Computed values

## near-interface O vacancy with 2 N substituted for 2 O beside it, for amorphous ZrO2 on amorphous Al2O3, depth in a-Al2O3 = 0.1 Å, relative to interface 1
DFT-r2SCAN results
remark: one site in one model; a metastable level in HSE06; the defect moves or rebonds away from this site; includes a wider rearrangement of the stack; the same calculation in HSE06 missed its lab check
transition level above valence band of amorphous ZrO2 (+1/0): 1.65 eV